Calculated properties

At the r²SCAN level, CaAl2P2 (P63/mmc) shows an absolute value of eQV_zz/h at the aluminum nucleus of 9.78 MHz, a highest nuclear quadrupole resonance frequency of aluminum of 2.93 MHz, a zz component of the P electric-field-gradient tensor in its principal axis system of -1.97 ×10²¹ V/m² and a phosphorus electric field gradient (EFG) asymmetry parameter of 0.00.
At the r²SCAN level, cubic HfFe₄Pt (F4̄3m, No. 216) shows a theoretical fundamental gap including spin–orbit effects of 0.00 eV.
At the r²SCAN level, monoclinic BaSr₆Ca (C2/m, No. 12) shows a B0 of 12 GPa.
At the HSE level, orthorhombic LaInS₃ (Pnma, No. 62) shows a theoretical direct band gap of 2.01 eV and a theoretical fundamental gap including spin–orbit effects of 1.79 eV.
According to r²SCAN+U, monoclinic Sr₂Y₄Cu₂Fe₂O₁₃ (C2/c, No. 15) has an effective electron mass in the c direction of 1.2 mₑ and an effective electron mass in the b direction of 1.9 mₑ.
At the r²SCAN level, tetragonal LaY₂Ag (P4/mmm, No. 123) shows an optical reflectivity R at 450 nm of 57 %, an optical reflectivity R at 550 nm of 55 %, an optical reflectivity R at 633 nm of 59 % and an optical reflectivity R at 650 nm of 59 %.
According to r²SCAN, tetragonal Ca₅ZnGa₄ (P4/mmm, No. 123) has an imaginary dielectric function ε2 (interband only) at 0.5 eV of 42, an imaginary dielectric function ε2 (interband only) at 0.75 eV of 23, an imaginary dielectric function ε2 (interband only) at 1 eV of 16, an imaginary dielectric function ε2 (interband only) at 1.25 eV of 14, an imaginary dielectric function ε2 (interband only) at 1.5 eV of 17 and an imaginary dielectric function ε2 (interband only) at 2 eV of 8.9.
According to r²SCAN+U, rhombohedral CoTiF₆ (R3̄, No. 148) has an average QTAIM charge of Co of 1.62 e, an average QTAIM charge of Ti of 2.60 e and an average QTAIM charge of F of -0.70 e.
According to r²SCAN+rVV10, TbDyNBrCl2 (C2/m) has an electron band mass of 1.10 mₑ.
According to r²SCAN, tetragonal Zr₄Zn₃In (P4/mmm, No. 123) has a real dielectric function ε1(633 nm) of 4.9 and an imaginary part of the dielectric function at 633 nm of 24.
At the r²SCAN level, Mg3Ga2Al (Ibam) shows a bare Drude plasma energy of 5.50 eV, a minimum principal-axis bare plasma energy ħω_p,min of 3.93 eV, a lowest plasmon energy of 13.10 eV, a localized surface plasmon resonance quality factor −ε1/ε2 at 633 nm of 0.10, a solar absorptance αs (opaque) of 31 % and a fraction of daylight transmitted by a 10-nm-thick film of 8 %.
At the r²SCAN+U shifted to the HSE06 gap level, CdSnVF6 (P-31c) shows a refractive index perpendicular to the c axis at 589 nm of 1.76 and a nc(589 nm) of 1.73.
According to r²SCAN+U, triclinic Ra₃TiTa₂O₉ (P1̄, No. 2) has a NN Ta–O separation of 1.94 angstrom, a NN Ti–O separation of 2.18 angstrom and a NN Ra–O separation of 2.92 angstrom.
According to r²SCAN+rVV10, trigonal CsAgSeBr₆ (P312, No. 149) has an electron effective mass in the ab plane of 9.3 mₑ and an effective electron mass in the c direction of 4.3 mₑ.
At the r²SCAN+rVV10 level, monoclinic Cs₃GdO₃ (C2/m, No. 12) shows an E_hull of 52 meV/atom, an atomisation energy per atom of 4.28 eV/atom and a ρ_calc of 5.41 g cm⁻³.
At the r²SCAN level, tetragonal Co₃ZnAl₂ (P4/mmm, No. 123) shows a magnetic moment per atom of 0.0 μB/atom.